Calculated properties

In2B4N3P3 in Cm; PET-OMat-S (machine-learned potential); ΔH_f: -0.07 eV per atom
Cs4Pb4BrCl11 in Pm; PET-OMAD-S+D3(BJ) (machine-learned potential); ΔH_f: -1.63 eV per atom
CdBiO₂Br in #11; PBE+D3(BJ); ΔH_f: -1.22 eV per atom
MoReS₃Se in #6, atomically thin sheet, 1 layer; PBE+D3(BJ); ΔH_f: -0.53 eV per atom